{"formula": "Ba4Y3LuO10", "sg": "Cm, No. 8", "xc": "DFT-PBEsol", "remark": "doubtful", "hole effective mass (harmonic mean over directions) [m₀]": 0.881}
{"formula": "Ba2SrS3", "sg": "P-3m1, No. 164", "xc": "EV93", "direction-averaged optical dielectric constant": 4.343, "long-wavelength index of refraction (isotropic average)": 2.084, "birefringence (n_e − n_o)": 0.004}
{"formula": "Sr2Fe2OS2Cl2", "sg": "I4/mmm, No. 139", "case": "uniaxial strain ε = +2% along [001]", "xc": "r2SCAN+rVV10", "net magnetic moment μ [Bohr magnetons per atom]": 0.89}
{"formula": "HfSn2S5Se", "sg": "Cm, No. 8", "case": "uniaxial strain ε = -1.5% along [001]", "xc": "GW (G0W0 from PBE)", "computed minimum direct energy gap [eV]": 1.625}
{"formula": "SnSb2Te4", "sg": "R-3m, No. 166", "case": "+2.4% biaxial (0001) strain at constant perpendicular cell length", "xc": "rVV10", "total energy per atom referenced to zero strain [meV atom⁻¹]": 10.57, "average in-plane stress (σ_xx + σ_yy)/2 (tensile > 0) [GPa]": 1.963}
{"formula": "B6C", "sg": "R-3m, No. 166", "xc": "HISS", "minimum optical phonon frequency ω_min at the Γ point (imaginary modes negative) [cm-1]": 454.6}
{"formula": "ScZn2Si", "sg": "P4/mmm, No. 123", "xc": "DFT-PBEsol", "bulk resistivity × MFP, directional mean [10⁻¹⁶ Ω m²]": 13.14, "product of resistivity and electron mean free path in the ab plane [10⁻¹⁶ Ω m²]": 11.83, "ρλ product along [001] [10⁻¹⁶ Ω m²]": 16.89, "ν_VRH": 0.213, "longitudinal wave speed c_L in a polycrystal [km/s]": 5.919, "transverse wave speed c_T in a polycrystalline solid [km/s]": 3.576}
{"formula": "BaAgZn2", "sg": "R-3m, No. 166", "xc": "DFT-r2SCAN", "mean atomic volume [Å³ per atom]": 25.7}